{"compound": "Ga2TeSe2", "space_group": "I41md", "method": "hybrid DFT (HSE06)", "theoretical direct band gap [eV]": 2.68, "theoretical electronic band gap Eg with SOC included [eV]": 2.41}
{"compound": "KInSb4", "space_group": "Pnma, No. 62", "method": "r2SCAN+rVV10", "shear modulus [GPa]": 15, "modulus of elasticity [GPa]": 37}
{"compound": "arsenopyrite-type FeSbS", "method": "r2SCANh", "formation energy from the elements [eV/atom]": -0.12}
{"compound": "Ti3TaIn2", "space_group": "P4/mmm, No. 123", "system": "(001) facet", "method": "the study of adsorption in HSE06+D4 (starting from r2SCAN's structures)", "OH adsorption energy (HSE06+D4) [eV]": -1.85, "chlorine adsorption energy E_ads at the HSE06-D4 level [eV]": -2.95, "E_ads(Cl) − E_ads(OH) (HSE06+D4) [eV]": -1.10}
{"compound": "CeMgN2", "space_group": "R-3m, No. 166", "method": "DFT (r2SCAN)", "average sound velocity vm [km s⁻¹]": 3.50, "longitudinal sound velocity along the fastest direction [km s⁻¹]": 7.10, "speed of the slowest acoustic mode in its slowest direction [km s⁻¹]": 2.23, "Zac (polycrystalline) [MRayl]": 36.0, "Cahill's glass limit of the phonon thermal conductivity at 300 K [W/m·K]": 1.05}
{"compound": "(NH4)7SbH4(TeBr6)4", "space_group": "P-43m, No. 215", "method": "HSE06+D3", "volume per atom [Å³/atom]": 18.0}
{"compound": "Sc4ZrN5", "space_group": "Immm, No. 71", "method": "DFT-LDA", "volume per atom [Å³/atom]": 11.0}
{"compound": "VMoO3", "space_group": "R3c, No. 161", "method": "DFT (r2SCAN)", "volume per atom [Å³/atom]": 10.6}